DFT results

1. gas-phase protolysis Pt(acac)2 + (CH3)2NNH2 → Pt(CH3N(CH3)NH)(acac) + Hacac, Hacac: acetylacetone (enol), acac: acetylacetonate: ωB97X-D3(BJ) length of the newly formed Pt–N bond in the first product 2.00 Å, BO_Mayer(Pt–N) of the new bond in product 1 1.51, q_Hirshfeld(Pt) in product 1 0.24 e, H–O internuclear separation for the new bond in the second-listed product 1.01 Å, BO_Mayer(H–O) of the new bond in product 2 0.86